First-principles data

According to HSE06, a vanadium substitutional on Ti (site 6 of 6) in Ti$_{2}$CN (P3m1, no. 156) (1 in 24) has a substitutional energy of 0.8 eV.
At the HSE06 level, a Tl substitutional on Hg (site 2 of 2) in Hg$_{3}$ZnSe$_{4}$ (I-42m, no. 121) (1 in 12) (remark: doubtful: it includes the strain energy of another functional's geometry) shows a substitutional energy of 0.6 eV.
At the r2SCAN level, Ni substituting for Zn (site 1 of 4) in MgZn7O8 (C2/m) (1 in 21) shows a substitutional energy of 0.8 eV.
At the MACE-MPA-0 (machine-learned potential) level, a Te substitutional on S (next to 1 Cu and 3 Ti) in Cu$_{2}$Ti$_{3}$CrS$_{8}$ (R-3m, no. 166) (1 in 16) (remark: not the ground state) shows a substitutional energy of 1.4 eV.